{"formula": "PaAgCsSbSe2", "sg": "Cmcm", "xc": "r2SCAN meta-GGA", "density [g/cm³]": 6.30, "energy above competing phases [meV/atom]": 47, "cohesive energy [eV/atom]": 3.97}
{"formula": "Cu8GdLiSb6F48", "sg": "R-3", "xc": "r2SCAN meta-GGA", "density [g/cm³]": 4.42, "energy above competing phases [meV/atom]": 67, "cohesive energy [eV/atom]": 3.79}
{"formula": "Ca3Cd2O5", "sg": "Immm", "xc": "r²SCAN+rVV10", "density [g/cm³]": 5.31, "energy above competing phases [meV/atom]": 2, "cohesive energy [eV/atom]": 4.86}
{"formula": "hcp Cd", "sg": "P63/mmc", "case": "no spin", "xc": "r²SCAN+rVV10", "density [g/cm³]": 8.72, "cohesive energy [eV/atom]": 1.33, "states at Fermi level [per eV per atom]": 0.224, "measured": "Cd (P63/mmc): cohesive energy 1.17 eV per atom (298 K); Cd (hcp, P63/mmc): density 8650 kg/m³, or 8.65 g/cm³ (293 K)"}
{"formula": "PdTe5", "sg": "P2/m", "xc": "r²SCAN+rVV10", "density [g/cm³]": 7.19, "energy above competing phases [meV/atom]": 29, "cohesive energy [eV/atom]": 2.97, "states at Fermi level [per eV per atom]": 0.38}
{"formula": "ScPdAs", "sg": "F-43m", "xc": "r2SCAN meta-GGA", "density [g/cm³]": 6.64, "energy above competing phases [meV/atom]": 70, "cohesive energy [eV/atom]": 4.81}
{"formula": "InTa8Te", "sg": "P4/mmm", "xc": "r²SCAN+rVV10", "density [g/cm³]": 14.04, "energy above competing phases [meV/atom]": 38, "cohesive energy [eV/atom]": 7.24, "states at Fermi level [per eV per atom]": 0.75}
{"formula": "BaLiTeI", "sg": "P-3m1", "xc": "r²SCAN+rVV10", "density [g/cm³]": 4.30, "energy above competing phases [meV/atom]": 59, "cohesive energy [eV/atom]": 3.63}
{"formula": "La2CsPS2", "sg": "R-3m", "xc": "r²SCAN+rVV10", "density [g/cm³]": 4.56, "energy above competing phases [meV/atom]": 2, "cohesive energy [eV/atom]": 5.22}
{"formula": "full-Heusler AlTaRu2", "case": "no spin", "xc": "r2SCAN meta-GGA", "density [g/cm³]": 11.68, "states at Fermi level [per eV per atom]": 0.011}
{"formula": "IrPO4", "sg": "Cmcm", "xc": "r2SCAN meta-GGA", "density [g/cm³]": 7.28, "energy above competing phases [meV/atom]": 74, "cohesive energy [eV/atom]": 5.21}
{"formula": "AlB2-type manganese diboride", "sg": "P6/mmm", "xc": "r²SCAN+rVV10", "density [g/cm³]": 5.42, "energy above competing phases [meV/atom]": 7, "cohesive energy [eV/atom]": 5.71, "states at Fermi level [per eV per atom]": 0.08, "measured": "density 5.344 g/cm³ (X-ray)"}
{"formula": "TlI-type stannous sulfide", "xc": "r²SCAN+rVV10", "density [g/cm³]": 5.25, "energy above competing phases [meV/atom]": 23, "cohesive energy [eV/atom]": 3.77, "measured": "SnS (Pnma): density 5.08 g/cm³ (288 to 298 K), cohesive energy 682 kJ/mol, or 3.53 eV per atom (heats of formation)"}
{"formula": "PbO2 (plumbic oxide)", "sg": "P-1", "xc": "r2SCAN meta-GGA", "density [g/cm³]": 9.11, "cohesive energy [eV/atom]": 3.75, "measured": "PbO2 (P42/mnm): cohesive energy 232 kcal/mol; PbO2 (plattnerite (tetragonal), P42/mnm): density 9.4 g/cm³"}
{"formula": "Ir8K5B8", "sg": "I4/mmm", "xc": "r²SCAN+rVV10", "density [g/cm³]": 7.16, "energy above competing phases [meV/atom]": 3, "cohesive energy [eV/atom]": 5.77, "states at Fermi level [per eV per atom]": 0.26}
{"formula": "rock-salt SrSe", "sg": "Fm-3m", "xc": "r²SCAN+rVV10", "density [g/cm³]": 4.54, "energy above competing phases [meV/atom]": -511, "cohesive energy [eV/atom]": 4.70, "measured": "density 4.54 g/cm³, cohesive energy 776 kJ/mol (heats of formation)"}
{"formula": "Hf14La6BaN21", "sg": "P-3", "xc": "r2SCAN meta-GGA", "density [g/cm³]": 11.01, "energy above competing phases [meV/atom]": 19, "cohesive energy [eV/atom]": 6.93, "states at Fermi level [per eV per atom]": 0.27}
{"formula": "NiMnFeSb2(PO4)6", "sg": "P1", "xc": "r²SCAN+U", "density [g/cm³]": 3.75}
{"formula": "Cu4BaNaKO8", "sg": "Fmm2", "xc": "r²SCAN+U", "density [g/cm³]": 4.40, "energy above competing phases [meV/atom]": 22}
{"formula": "TaCs3Te4", "sg": "Pnma", "xc": "r²SCAN+rVV10", "density [g/cm³]": 4.94, "energy above competing phases [meV/atom]": -95, "cohesive energy [eV/atom]": 3.63}
{"formula": "AuTmS2", "sg": "Pnma", "xc": "r2SCAN meta-GGA", "density [g/cm³]": 7.76, "energy above competing phases [meV/atom]": 32}
{"formula": "Cu2Ru3TaTi3", "sg": "I4mm", "xc": "r2SCAN meta-GGA", "density [g/cm³]": 9.73, "energy above competing phases [meV/atom]": 67, "states at Fermi level [per eV per atom]": 0.38}
{"formula": "Al2CS", "sg": "C222", "xc": "r2SCAN meta-GGA", "density [g/cm³]": 2.68, "energy above competing phases [meV/atom]": 28, "cohesive energy [eV/atom]": 5.14}
{"formula": "Pt4BaSi2", "sg": "P4/mmm", "xc": "r2SCAN meta-GGA", "density [g/cm³]": 11.59, "energy above competing phases [meV/atom]": 300, "cohesive energy [eV/atom]": 5.48, "states at Fermi level [per eV per atom]": 0.33}
{"formula": "Ta7Se2S", "sg": "P4/nmm", "xc": "r²SCAN+rVV10", "density [g/cm³]": 13.28, "energy above competing phases [meV/atom]": 21, "cohesive energy [eV/atom]": 7.22, "states at Fermi level [per eV per atom]": 0.59}
{"formula": "AlSc2N", "sg": "C2/c", "xc": "r2SCAN meta-GGA", "density [g/cm³]": 3.37, "energy above competing phases [meV/atom]": 116, "cohesive energy [eV/atom]": 5.35, "states at Fermi level [per eV per atom]": 0.33}
{"formula": "VBa2RbO5", "sg": "I4/mcm", "xc": "r2SCAN meta-GGA", "density [g/cm³]": 5.04, "energy above competing phases [meV/atom]": 60, "cohesive energy [eV/atom]": 5.42}
{"formula": "NbPd2Pt", "sg": "I-4m2", "xc": "r2SCAN meta-GGA", "density [g/cm³]": 13.53, "energy above competing phases [meV/atom]": -3, "cohesive energy [eV/atom]": 5.64, "states at Fermi level [per eV per atom]": 0.39}
{"formula": "Y5Nb2O12", "sg": "C2/m", "xc": "r2SCAN meta-GGA", "density [g/cm³]": 5.35, "energy above competing phases [meV/atom]": 17, "cohesive energy [eV/atom]": 7.14}
{"formula": "Sc6CsTe6Se3", "sg": "P-31m", "xc": "r²SCAN+rVV10", "density [g/cm³]": 4.46, "energy above competing phases [meV/atom]": 70, "cohesive energy [eV/atom]": 4.66, "states at Fermi level [per eV per atom]": 0.28}
{"formula": "Pt4CsGe4", "sg": "I4/m", "xc": "r2SCAN meta-GGA", "density [g/cm³]": 10.78, "energy above competing phases [meV/atom]": 26, "cohesive energy [eV/atom]": 4.79, "states at Fermi level [per eV per atom]": 0.15}
{"formula": "Zr3MgC2N2", "sg": "P-4m2", "xc": "r2SCAN meta-GGA", "density [g/cm³]": 5.91, "energy above competing phases [meV/atom]": 62, "cohesive energy [eV/atom]": 6.70, "states at Fermi level [per eV per atom]": 0.07}